Crystal  Symmetry  System  Functional  Remark  Result
interstitial Ti in organosilicate glass (SiCOH) with a methyl-to-Si ratio of 1  -  in the +2 charge state, mean over the most stable site of each cell  r2SCAN meta-GGA  the glass is a bond-switching model  Bader charge of Ti 1.61 e; net spin moment 2 μB
amorphous InGaZnO_x (In/Ga/Zn molar ratio 5/1/3)  -  Ga atom (neighbours O at 1.81, 1.82 and 1.85 Å; H at 1.65 Å; nearest metal Zn at 3.07 Å; 1.65 Å from the defect) at an O vacancy holding one H (charge +1; as H on metal; the missing O was bonded to 1 In, 1 Ga and 1 Zn; nearest metals Ga at 1.7 Å, Zn at 1.8 Å, In at 2.3 Å, Zn at 3.4 Å and In at 3.5 Å)  LAK on r²SCAN geometries  such values missed their lab check; a learned potential made the glass  quadrupole coupling C_Q of ⁷¹Ga 14.6 MHz; field-gradient asymmetry η 0.84
Mo(NH3)I3 adsorbed on Mo/N-terminated β-Mo2N(001)  -  -  rev-vdW-DF2  close to its periodic image, so may depend on the cell's size; some starts fell apart, so it may be short-lived  shortest bond from adsorbate Mo to surface Mo 2.21 Å; shortest bond from adsorbate I to surface Mo 2.87 Å; longest Mo-I bond length within the adsorbate 2.92 Å; Mo-N bond length within the adsorbate 2.23 Å; N-H bond length within the adsorbate 1.03 Å
rutile germanium dioxide  P4<sub>2</sub>/mnm  Rh on the Ge site (Rh<sub>Ge</sub>), net spin moment: 1 μB for charge 0, 0 μB for charge -1  HISS  -  mass-weighted displacement ΔQ between the charge states (0/-1) 0.84 amu^½ Å; largest displacement of an atom between the charge states (0/-1) 0.06 Å
Si(001)-(2×1):H surface (termination intact outside the sites involved)  -  band of the rock of SiH3 bonded to Ge (2 modes per cell) at the reacting site after the step SiH3CH3(g) → SiH3* + CH3* (at the two atoms of one dimer (bare Si and bare Ge)), 2.4 nm² per periodic cell  DFT (PBEsol)  not checked against measurements; the product may have lower forms  infrared intensity (per cell, field normal to the surface) 0.6 km/mol
second transition state in the aqueous oxidation of the Ge-Ge bond of GeH(GeH3)(OH)-GeH3 (a cluster model of germanium) by H2SO5  -  3 further explicit waters, etchant at 1 mol/L, its parts already together, multistep oxidation; at this point: H transfer  B3LYP-D4/C-PCM  -  Ge-Ge distance (bond to the leaving group) 2.442 Å; magnitude of the imaginary frequency 324 cm-1
Ir (iridium)  Fm-3m  decohesion between adjacent (110) planes  r2SCAN meta-GGA  this method missed its lab check; r2SCAN probably overstates the clean faces' magnetism; leaves out plastic flow and lattice trapping  Griffith mode-I fracture toughness (lowest over the crack front's directions) 1.94 MPa m^0.5; Griffith mode-I fracture toughness (highest over the crack front's directions) 2.02 MPa m^0.5
gaseous PtBr2  -  name: platinum dibromide  G0W0@ωB97X-D3(BJ)//ωB97X-D3(BJ)  not checked against measurements  binding energy of occupied level 13 (counted from the highest, with levels of like energy grouped) 24.3 eV; binding energy of occupied level 14 (counted from the highest, with levels of like energy grouped) 24.8 eV
monoclinic zirconia  -  Sn on the Zr site (Sn<sub>Zr</sub>), net spin moment: 0 μB for charge 0, 1 μB for charge -1  DD-r²SCAN  one charge is never the lowest (negative U); the host also self-traps holes; such values missed their lab check  emission width at 0 K (hole capture at charge -1) 0.64 eV
clean Cu(111)  -  C atom (bonded to H, 2 C and La; one of 15 alike) of intact adsorbed LaCp3, adsorbate coverage of 1.14 per nm²  RPBE ΔSCF on r²SCAN+rVV10 geometries  not checked against measurements; at best metastable, as a reacted form is lower  core-level C 1s binding-energy shift (relative to C bonded to H, 2 C and La in gaseous LaCp3, after adding the adsorbate-free surface's work function) -1.43 eV
amorphous InGaO_x (In/Ga = 1/2)  -  O atom (neighbours Ga at 1.85 Å (which has 4 O), Ga at 1.92 Å (4 O), In at 2.11 Å (5 O); 2.26 Å from the defect) at an O vacancy (charge +2; the missing O was bonded to 1 In and 2 Ga; nearest metals Ga at 2.0 Å, Ga at 2.3 Å, In at 2.5 Å, Ga at 2.9 Å and Ga at 3.1 Å)  LAK ΔSCF on r²SCAN geometries  not checked against measurements; a learned potential made the glass; without the cell's charged background, about 0.2 eV higher per unit of positive charge  core-level O 1s binding-energy shift (relative to its element's mean in the defect-free film) 0.46 eV
(001) silicon with a Si<sub>4</sub>O<sub>5</sub>N<sub>2</sub> overlayer  -  Si dangling bond (backed by three Si, a model of the Pb1 centre) near the interface, 1.0 Å into the Si from interface 2, total charge 0, reaction: Si-F → bare Si + F in a nearby bond  HSE06 + transition-state theory with a kT/h prefactor  one path at one site in one model; the bonds that change differ from those named; may include a change elsewhere in the stack; not checked against measurements  log10 of the forward rate per second (at 125 °C) -17.8; log10 of the forward rate per second (at 400 °C) -5.0